{"compound": "hcp Ni", "space_group": "P63/mmc", "system": "-1.6% biaxial strain in the (11-20) plane", "method": "ADP (force field)", "strain energy [meV atom⁻¹]": 4.687, "avg. in-plane stress (+ = tension) [GPa]": -4.207}
{"compound": "Pb3ZrTi2O9", "space_group": "P4mm", "method": "MACE-MPA-0 (machine-learned potential)", "lowest zone-centre optic mode frequency (negative when imaginary) [cm-1]": 16.36}
{"compound": "Al2PAs", "space_group": "P3m1", "method": "r²SCAN+D3(BJ)", "orientationally averaged effective hole mass (harmonic average) [m_0]": 0.393}
{"compound": "K2VPO6", "space_group": "Fm-3m", "system": "at 9 GPa", "method": "PBE", "remark": "doubtful", "direction-averaged optical dielectric constant": 9.705, "n_∞ (orientational average)": 3.115}